According to PBEsol ΔSCF on r²SCAN+rVV10 geometries, a surface Ir atom (bonded to 9 Ir, and to O of the adsorbate; 1.2 Å below the adsorbate-free surface's top heavy atom) beside intact adsorbed H2O2 on Ir(111)-(2×2) with 0.25 ML of O in fcc sites (areal coverage of 0.98 per square nanometer) (remark: at best metastable, as a reacted form is lower) has a core-level Ir 4f7/2 binding energy (from the Fermi level, calibrated to one measured line) of 60.48 eV and a core-level Ir 4f7/2 binding-energy shift (relative to the substrate's own line) of -0.33 eV.